| Formula | Symmetry | System | Method | Remark | Result |
|---|---|---|---|---|---|
| orthorhombic ordered SnS₁.₅Se₀.₅ | Pmc2₁, no. 26 | uniaxial strain ∥ [010]: +2.4% | DFT-LDA | doubtful | directional harmonic mean hole mass ⟨1/mh*⟩⁻¹ 0.561 m_e |
| hexagonal CeHgSn | P6₃mc, no. 186 | - | GGA-PBEsol | - | ρ_calc 10.14 g/cm3; avg. NN distance rNN 3.009 Å; cell parameter a 4.974 Å; unit-cell parameter c 7.024 Å; average distance from the Hg site to its 7 nearest neighbors 3.096 Å |
| orthorhombic ordered Zn₀.₅Hg₀.₅Se₀.₅Te₀.₅ | Pmm2, no. 25 | - | r2SCAN meta-GGA | doubtful: it includes the strain energy of another functional's geometry | formation energy per atom -0.42 eV atom⁻¹ |
| cubic Lu₂Si₂O₇ | Fd3̄m, no. 227 | uniaxial strain ∥ [110]: +1% | r2SCAN meta-GGA | doubtful | electron effective mass 1.81 m_e |